Computed values

* HfPt₂Se₂S₃Te (space group Cm): optB88-vdW mixing enthalpy with respect to Cm HfPt₂Se₅Te and Cm HfPt₂S₅Te -8.931 meV atom⁻¹